DFT results

RPBE-D3//r2SCAN+rVV10 predicts that Mo(CO)₆ adsorbed on an amorphous Si₃N₄ surface carrying 4.3 NH₂ and 4.3 NH groups per nm² (coverage 0.86 per nm², reacted: MoC6H2NO6 (with NH2 from the surface, on Si)) (remark: not checked against measurements; one small patch, and a learned potential made the glass; the surface is metastable, as it has a lower form; other products may be lower) has a reactive adsorption energy relative to the gas-phase molecule (negative = exothermic) of -0.43 eV.